| Compound | Case | Theory | Remark | Result |
|---|---|---|---|---|
| (101) surface of α-cristobalite SiO2 with a single-silanol density of 4.9 nm⁻² | etch step (*O)3SiBr + HF(g) → (*O)3SiF + HBr(g) (HF replacing Br), periodic slab with a lateral area of 1.63 nm² | HSE06-D3(BJ)//r2SCAN+rVV10 | not checked against measurements | ΔE_ads prior to reaction (< 0 when bound) -0.52 eV; reaction energy ΔE_r (free reactants → free products) -0.43 eV; final-state energy relative to the separated reactants (products still adsorbed) -0.76 eV; desorption energy of the gas-phase product 0.33 eV |
| Si(100)-(2×1), with one H on each dimer atom | etch step (*Si)SiF3 + HF(g) → *SiH + SiF4(g) (HF breaking the last Si-Si back bond; once the site has reacted with 2 HF), 1.18 nm² cell | ωB97M-V//r2SCAN+rVV10 with a CCSD(T) cluster correction | not checked against measurements | ΔE_ads before reaction (negative if bound) -0.24 eV; reaction energy ΔE = E(separated products) − E(separated reactants) -1.54 eV; E(adsorbed products) − E(separated reactants) -1.81 eV; E_des of the gaseous product 0.28 eV |